rhombohedral CrCuO2 (R-3m, no. 166) by PET-OMat, Reuss's bound at 300 K (on a structure that the potential relaxed and DFT didn't) => MLIP-predicted bulk modulus (Reuss average) at 300 K 135 GPa [observed: bulk modulus 156 GPa (delafossite, powder, 298 K, 3rd-order Birch-Murnaghan fit, high-pressure XRD)]
rock-salt BaSe (Fm-3m) by a learned potential, Reuss's bound at 300 K, on a structure that the potential relaxed and DFT didn't => MLIP-predicted bulk modulus (Reuss average) at 300 K 40.1 GPa [observed: bulk modulus 39.6 GPa (298 K, isothermal)]
rhombohedral HfBaB2O6 (R-3, no. 148) by PET-MAD, Reuss's bound at 300 K, on a structure that the potential relaxed and DFT didn't => MLIP-predicted bulk modulus (Reuss average) at 300 K 81.5 GPa
monoclinic Zn2LiBO4 (Pc, no. 7) by PET-OMAD, Reuss's bound at 300 K (on a structure that the potential relaxed and DFT didn't) => MLIP-predicted bulk modulus (Reuss average) at 300 K 132 GPa
rhombohedral Rb5I3BrCl (R3m, no. 160) by a learned potential, Reuss's bound at 300 K, on a structure that the potential relaxed and DFT didn't => MLIP-predicted bulk modulus (Reuss average) at 300 K 12 GPa